AlPt8 (I4/mmm, no. 139) by MEAM (force field) => lowest optical phonon at the zone centre (negative if imaginary) 102.2 cm⁻¹